DFT results

Formula, Symmetry, System, Functional, Result
antifluorite Rb₂S, "Fm-3m, no. 225", "(001) biaxial strain, ε∥ = -3%, ε⊥ = 0", PBE, theoretical lowest direct bandgap 2.543 eV
Rb₂LiRhF₆, "P-3m1, no. 164", -, PET-MAD-S 1.6 (machine-learned potential), V/N 15 Å^3/atom
ordered RbGeCl₁.₅Br₁.₅, "P-4m2, no. 115", -, PET-OMAD-S (machine-learned potential), enthalpy of formation -1.3 eV atom⁻¹
YScO₃, "R3c, no. 161", -, MACE-MPA-0 (machine-learned potential), min. optical phonon freq. at Γ (imag. as negative) 159.7 cm⁻¹